Calculated properties

PBE+D3 gives BiSbTe₃ [P2/m, monoclinic] (remark: doubtful: the gap is so narrow that the bands may be crossed or inverted) a calculated band gap of 0.07 eV.
PBE0@PBE predicts that a (11-20)-oriented BeCdSeTe surface [P3m1, trigonal] (6.2 Å thick film) has a calculated band gap of 3.43 eV.
LAK gives SnBaNaKO₄ [P-1, triclinic] a calculated band gap of 1.97 eV.
DFT (PBE) gives β-quartz GeO₂ [P6₂22, hexagonal] a calculated band gap of 3.21 eV. Experiment gives GeO2 (rutile, P42/mnm) a band gap of 4.68 eV.